Calculated properties

When NbV3Te8 (space group R-3m) is calculated with BEEF-vdW, the total magnetic moment per atom is 0.28 μ_B/atom. When Fe2Hf3Si4(010) (space group C2/m) (film thickness 5.8 Å) is calculated with PBEsol+DMFT, the largest long-lived d-shell local moment in the paramagnetic state is 1.956 μ_B and the largest instantaneous d-electron local moment is 2.338 μ_B. We ran LDA on a neutral Zn vacancy (site 2 of 5) in MgZn5S5Te (space group P3m1) (48-atom cell) (remark: doubtful) and found that its net μ_spin per cell is 0.222 μ_B and its largest atomic spin magnetic moment is 0.123 μ_B. We ran r2SCAN+SOC on a Zr-for-Ti substitution (14-fold site) in Ti2Sn (space group P6_3/mmc) (1 of 24 replaced) (remark: doubtful: it includes the strain energy of another functional's geometry) and found that its ΔE_sub is -0.24 eV.